Simulation summary

PET-OMat-S (machine-learned potential) predicts that Zr3Si3N8 (space group R3) (+1.2% biaxial strain in the (0001) plane) has a V/N of 12 Å3/atom.

revPBE+D3(BJ) gives MgZnO2 (space group P-6m2) (+1.6% uniaxial strain along [0001]) a V/N of 11 Å3/atom.

rVV10 predicts that ReAu2Cl6 (space group R-3) (remark: not the ground state) has a V/N of 24 Å3/atom.

GGA-PBE predicts that Al2AsP (space group P-4m2) (+3% uniaxial strain along [001]) has a V/N of 23 Å3/atom.

PBE+D3(BJ) gives gallium(III) antimonide (GaSb) a V/N of 29 Å3/atom.

PBEsol+D3 gives Cu5ClBr4 (space group I4/mmm) a V/N of 18 Å3/atom.

GGA-PBEsol gives ZnTlGaO4 (space group R3m) (at 1.5 GPa) a V/N of 12 Å3/atom.

revPBE gives NiPb2 (space group Pnnm) a V/N of 25 Å3/atom.

GGA-PBE predicts that CsCl-type PdAl (+1% biaxial strain in the (110) plane) has a V/N of 15 Å3/atom.

r²SCAN predicts that ScLaAl2O6 (space group P-3m1) has a V/N of 12 Å3/atom.

GGA-PBEsol predicts that CuRu3 (space group R-3m) has a V/N of 13 Å3/atom.

LDA predicts that Pt3Hg (space group Pm-3m) has a V/N of 16 Å3/atom.

rSCAN gives hafnium zirconate (HfZrO4) (space group I-4m2) a V/N of 14 Å3/atom.

GGA-PBE gives InBAsSb (space group R3m) (at 1 GPa) a V/N of 22 Å3/atom.

SevenNet-l3i5 (machine-learned potential) predicts that VNbO4 (space group Pmmm) (+1% biaxial strain in the (001) plane) has a V/N of 12 Å3/atom.

PBE+D3(BJ) gives Sn2S3Se (space group P3m1) (+0.75% biaxial strain in the (0001) plane) a V/N of 24 Å3/atom.